First-principles data

| crystal | symmetry | theory | average volume per atom [Å3/atom] |
|---|---|---|---|
| Au2GaAl3 | Pmmm | DFT (PBE) | 19 |